{"formula": "ZnCd2Te3", "sg": "P3m1", "xc": "GGA-PBEsol", "lowest optical-branch frequency at the BZ center (negative for an imaginary mode) [cm-1]": 19.91}
{"formula": "MgCdSeS", "sg": "P1", "xc": "SCAN+rVV10", "enthalpy of formation [eV atom⁻¹]": -1.09}
{"formula": "Ti2Pt2GeSi", "sg": "P-4m2", "case": "+2.4% biaxial strain in the (001) plane", "xc": "SevenNet-l3i5 (machine-learned potential)", "atomic volume [Å³ per atom]": 17.8}
{"formula": "Ta3In", "sg": "P4/mmm", "case": "+2.4% (100) biaxial strain, out-of-plane dimension fixed", "xc": "HISS+SOC", "density of states within about 0.2 eV of the Fermi energy [states/eV per atom]": 0.505, "mean Fermi speed [10⁵ m/s]": 3.908, "energy relative to the unstrained structure [meV/atom]": 24.68, "half-trace of the in-plane stress tensor (compression negative) [GPa]": 8.283}
{"formula": "CoNiTe2O2", "sg": "P4mm", "case": "+2.4% (001) biaxial strain, out-of-plane dimension fixed", "xc": "LDA+U", "net magnetic moment μ [μB/atom]": 0.67}
{"formula": "V3PdCu", "sg": "Fmm2", "xc": "GGA-PBEsol", "remark": "doubtful: it relaxed to a cell whose proportions differ from the given one's by over 8%", "calculated bandgap energy [eV]": 0.00}
{"formula": "Cu2SnS3", "sg": "Cc", "case": "uniaxial strain ε = -1% along [001]", "xc": "HSE", "calculated smallest valence-to-conduction band gap at the same k-point [eV]": 0.541}
{"formula": "Cu2AlGaCl8", "sg": "C2", "xc": "HSE", "ρ [g cm⁻³]": 2.498, "mean NN distance [angstrom]": 2.203, "lattice parameter along the a axis [angstrom]": 8.208, "lattice parameter b [angstrom]": 10.01, "unit cell dimension c [angstrom]": 8.208, "conventional unit-cell parameter β [deg]": 90.02}